Formula  Symmetry  System  Method  Result
Sn2PbSi  #122  +2% uniaxial strain along [110], other dimensions held  r²SCAN+SOC  density of states within about 0.2 eV of the Fermi energy 0.065 states/eV per atom
Ta2W4Mo  #166  +1.6% uniaxial strain along [0001]  DFT-r2SCAN  density of states within about 0.2 eV of the Fermi energy 0.345 states/eV per atom; strain energy 2.977 meV/atom; axial stress under uniaxial loading (tensile positive) 3.660 GPa